According to r²SCAN, P on Ru's site in amorphous Ru50Ti50 (mean over sites) (remark: a learned potential made the glass) has a q_Bader(P) of -1.16 e, a volume enclosed by the zero-flux surfaces around P of 17.5 Å³, a P magmom of 0 Bohr magnetons and a distance from P to its nearest neighbor of 2.40 Å.
At the r²SCAN with semicore states level, an O atom (bonded to 1 In and 2 Ga at 1.78 to 2.11 Å) in In-Ga-O in the amorphous phase (In:Ga at. ratio 1:5) (pristine structure from quench run 3) (remark: such values missed their lab check; a learned potential made the glass) shows a ¹⁷O C_Q of 5.71 MHz.
At the RPBE//rev-vdW-DF2 level, atomic hydrogen adsorbed on the Si-terminated (10-12) surface of NbSi2 with 5.2 preadsorbed iodine atoms per nm² (supercell area of 1.53 nm²) (remark: the same calculation in rev-vdW-DF2 missed its lab check on clean surfaces) shows a reaction energy of formation from gaseous H2 of -0.17 eV and an adsorption energy penalty vs. the clean surface (positive = weaker binding) of 0.14 eV.
According to r²SCAN on HSE06 geometries, a complex of Be on a lattice site and interstitial C in cubic diamond (C) (charge -1, spin 1/2, about C1 symmetry, nucleus: C with 2 C at 1.25 to 1.34 Å and 1 Be at 1.59 Å, part of the defect and with the most spin) (remark: this charge is never the stable one; in a test radical the isotropic part was over 25% off the all-electron value) has an A_iso(¹³C) of 189 MHz and a ¹³C anisotropic hyperfine parameter b (A∥ = a + 2b) of 74.3 MHz.